DFT results

When HgIn2Ga2Cl6 [P-1] is calculated with r2SCAN+rVV10, the size of the Ga NMR quadrupolar coupling CQ is 42.6 MHz and the maximum gallium nuclear quadrupole resonance (NQR) frequency is 21.7 MHz. When FrRhH₄ [C2/c, #15] is calculated with hybrid DFT (HSE06), the calculated direct band gap is 2.22 eV, the calculated Eg^SOC is 2.22 eV and the calculated smallest direct gap including spin–orbit coupling (SOC) is 2.22 eV. When Na2MgThTe4 [P2/m] is calculated with r2SCAN+rVV10, the E above hull is 27 meV atom⁻¹, the energy of cohesion is 3.80 eV/atom, the D_calc is 5.41 g cm⁻³ and the SOC-corrected formation energy is -1.241 eV/atom. When Ca₃RhAg₂ [Cmmm, #65] is calculated with DFT (r2SCAN), the rhodium electric field gradient (Vzz) is -0.65 ×10²¹ V/m² and the asymmetry parameter of the electric field gradient at Rh is 0.77. We ran r2SCAN+rVV10 on BiInS₂ [R3̄m, #166] and found that its bulk modulus B is 42 GPa. We ran DFT (r2SCAN) on CaIrGaAl₃ [Pmma, #51] and found that its calculated Eg^SOC is 0.00 eV. We ran DFT (r2SCAN) on Ce₄CNH₂ [P2/m, #10] and found that its nearest-neighbour bond length d(Ce–N) is 2.51 Å, its nearest-neighbour bond length d(Ce–C) is 2.53 Å and its nearest-neighbour bond length d(Ce–H) is 2.64 Å. When AsSeCl [P2₁/c, #14] is calculated with r2SCAN+rVV10 shifted to the HSE06 gap, the calculated optical absorption onset relative to Eg is 0.39 eV, the direct absorption edge (α = 10 μm⁻¹) is 3.26 eV, the α_dir(589 nm) is 0.00 per μm and the ideal PCE at 0.5 μm absorber thickness (direct transitions only) is 11.8 %. When BaPd2Ag10 [Fmmm] is calculated with DFT (r2SCAN), the imaginary part of the interband dielectric function at 0.5 eV is 81, the imaginary part of the interband dielectric function at 0.75 eV is 50, the imaginary part of the interband dielectric function at 1 eV is 33, the imaginary part of the interband dielectric function at 1.25 eV is 21, the imaginary part of the interband dielectric function at 1.5 eV is 16 and the imaginary part of the interband dielectric function at 2 eV is 9.0. We ran r2SCAN+rVV10 on Cs2Pr2NpSe6 [C2/m] and found that its volume is 37 A^3/atom. We ran r2SCAN+U on GdBiCr₂O₈ [Imm2, #44] and found that its Gd local moment is 6.87 μB. We ran r2SCAN+rVV10 shifted to the HSE06 gap on Al(SH)S [Cmc2₁, #36] and found that its index of refraction for a-polarized light (589 nm) is 2.23, its refractive index along the b axis at 589 nm is 2.16 and its n (E ∥ c, λ = 589 nm) is 2.29.